DFT results

tetragonal NaMgAlF6 (I-4) by HSE06 -> calculated E_g 9.53 eV
Cu2TcO4Cl3 (C2), metal: Li, role: cathode by r²SCAN -> V_avg (vs. Li, lower cutoff 1.5 V) 2.82 V, lithium storage capacity with a lower cutoff voltage of 1.5 V 475 mAh/g, volume expansion on discharge to 1.5 V vs. Li metal -7 %
TaNbCo (Fmmm) by r²SCAN -> total magnetic moment per atom 0.00 μB/atom
tetragonal CsTiF4 (P4/mmm) by HSE06 -> calculated minimum direct band gap 3.38 eV, mass per unit volume 3.94 g/cm3
rhombohedral Pa2Pt5In4 (R3m) by r²SCAN -> atomic volume 20.9 Å3/atom
triclinic Pb2GaBr6Cl (P1) by a fit to the RPA's screening (on r2SCAN's bands) -> screening wave vector 1.18 Å⁻¹
Co2MnO4 (Imma) by r2SCAN+U -> atomic volume 10.1 Å3/atom
orthorhombic MnFeO2(OH)2 (Fdd2) by PBE, unrelaxed -> average altermagnetic spin splitting (PBE) 0.103 eV, largest altermagnetic splitting between spin-up and spin-down bands in PBE 0.42 eV, largest on-site moment m_max in GGA-PBE 3.51 Bohr magnetons